DFT results

compound  case  theory  remark  (+3/+2) charge transition level above the VBM of monoclinic HfO$_2$ [eV]  (+2/+1) charge transition level above the VBM of monoclinic HfO$_2$ [eV]
O vacancy with 2 N in place of 2 O beside it near the interface of monoclinic HfO2(001) on amorphous SiO2  0.2 Å into the monoclinic HfO2 from interface 1  r2SCAN  one site in one model; a metastable level in HSE06; involves a charge at which two N have bonded as N2 or its anion; the defect moves or rebonds away from this site; includes a wider rearrangement of the stack; the same calculation in HSE06 missed its lab check  1.35  1.99